First-principles data

Compound & Space group & System & Theory & Remark & ¹⁷⁷Hf Fermi contact hyperfine interaction [MHz] & ¹⁷⁷Hf anisotropic hyperfine parameter b (A∥ = a + 2b) [MHz] \\
\hline
HfO2 & Pca21 & Zr on Hf's site next to a vacancy of O, charge -1, spin 1/2, on the O site with 4 Hf at a mean 2.18 Å, about C1 symmetry, nucleus: Hf with 6 O at 2.08 to 2.20 Å, 3.33 Å from the atom with the most spin & PBEsol on HSE06 geometries & hardly checked against measurements for such a metal; the electron may be partly the host's own; the orbital term is left out, and may be large; the isotropic part lacks core polarization & -10.9 & 3.99 \\